First-principles data

Calculations on zinc(II) sulfide (P3m1) with PBE+D3(BJ) yield a ΔH_f of -0.53 eV/atom. Measurements on ZnS (phase not stated) find a formation enthalpy of -205.6 kJ/mol (298 K). Calculations on PbTe3Zn2 (P3m1) with rev-vdW-DF2 yield a ΔH_f of -0.29 eV/atom.